DFT results

| Compound | Symmetry | Case | Functional | Remark | Binding energy to the dislocation (positive = attractive) for a mid-gap Fermi level, charge state +1 at the core and -1 in the bulk [eV] | Eb to the dislocation (q = 0, Eb > 0 attractive) [eV] | Eb to the dislocation (q = -1, Eb > 0 attractive) [eV] |
|---|---|---|---|---|---|---|---|
| SiC | F4̄3m | Sc_Si substitutional defect at a 90° Shockley partial with Si core, Burgers vector 1/6⟨112⟩, line along ⟨110⟩, glide plane (111), core structure: glide set, with the double-period reconstruction, one defect per 12.3 Å of line | HSE06 on r2SCAN geometries | the same calculation in r2SCAN missed its lab check in Si | 2.52 | 2.70 | 1.48 |